First-principles data

[r²SCAN] WMoN (I-4m2): formation energy from the elements = -0.2 eV per atom
[PET-OMat-S (machine-learned potential)] TaMnAl10 (P312): bulk modulus K = 106 GPa